Calculated properties

PBEsol gives LaTiSO6 (P312) a DOS near EF (about ±0.2 eV) of 0.440 states/eV per atom.
PBE predicts that HfZr (Pm-3m) has a DOS near EF (about ±0.2 eV) of 1.837 states/eV per atom, an average vF of 3.732 10⁵ m/s and an energy difference ΔE with respect to the P-6m2 phase of 134.4 meV/atom.
PBEsol predicts that Fe6CoPt (P4/mmm) (+1.6% biaxial strain in the (100) plane) has a DOS near EF (about ±0.2 eV) of 0.643 states/eV per atom, a spin polarisation near the Fermi level of -41.87 %, a maximum site-projected spin moment of 2.720 μB, an E(ε) − E(0) of 6.812 meV/atom and an average of the two in-plane principal stresses (tension taken as positive) of 5.739 GPa.
PBEsol gives AgNiAsCl (R3m) (-1.5% biaxial strain in the (0001) plane) a DOS near EF (about ±0.2 eV) of 0.629 states/eV per atom, an average vF of 2.949 10⁵ m/s, an E(ε) − E(0) of 2.442 meV/atom and an average of the two in-plane principal stresses (tension taken as positive) of -1.456 GPa.
r²SCAN predicts that Hf2Nb (P-3m1) (at 4 GPa) has a DOS near EF (about ±0.2 eV) of 0.839 states/eV per atom.
r²SCAN+rVV10 predicts that ReSSe (P-3m1) has a DOS near EF (about ±0.2 eV) of 0.631 states/eV per atom.
AM05 predicts that Ni2GeSi (P4/mmm) (remark: doubtful: it relaxed to a cell whose proportions differ from the given one's by over 8%) has a DOS near EF (about ±0.2 eV) of 0.416 states/eV per atom and an average vF of 5.768 10⁵ m/s.
PBE gives MnFe2Pd (P-6m2) (on the lattice of MnFe2Co) a DOS near EF (about ±0.2 eV) of 1.160 states/eV per atom, an average vF of 2.985 10⁵ m/s, a spin polarisation near the Fermi level of -21.18 %, a maximum site-projected spin moment of 0.481 μB, a direction-averaged ωp of 5.699 eV and an ωp (basal plane) of 6.419 eV.
PBE gives Ti3Nb2N5 (R-3m) (at 3 GPa) a DOS near EF (about ±0.2 eV) of 0.402 states/eV per atom.
PBEsol gives LaAlGe (I41md) (remark: doubtful) a DOS near EF (about ±0.2 eV) of 0.226 states/eV per atom.
revPBE+D3(BJ) predicts that PbSiAs2 (R3m) has a DOS near EF (about ±0.2 eV) of 0.160 states/eV per atom, an average vF of 3.980 10⁵ m/s, a second-order elastic constant C11 of 54.49 GPa, a second-order elastic constant C12 of 3.76 GPa, a second-order elastic constant C13 of 2.63 GPa and a second-order elastic constant C33 of 51.72 GPa.
LDA gives CsCl-type ScRu a DOS near EF (about ±0.2 eV) of 0.846 states/eV per atom and an average vF of 5.545 10⁵ m/s.